Simulation summary

- ZrCd3 (Pm-3m): r²SCAN+rVV10 bulk modulus K 91 GPa
- In3Al3N2As4 (P3m1): optB88-vdW electronic density of states near the Fermi level (within about 0.4 eV) 0.110 states/eV per atom